1. La3PtGa5O14 (P321): DFT (r2SCAN) electron band mass 5.40 m0
2. Tl2YGaBr6 (R3): r2SCAN+rVV10 shortest Y–Br bond length 2.78 Å, shortest Ga–Br bond length 3.00 Å, shortest Tl–Br bond length 3.28 Å
3. Ni3Si4 (R-3m, #166): DFT (r2SCAN) cell volume per atom 12.8 Å^3/atom
4. Mn23B6 (Fm-3m, #225): DFT (r2SCAN) Bader volume averaged over Mn sites 11.6 Å3, Bader volume averaged over B sites 10.0 Å3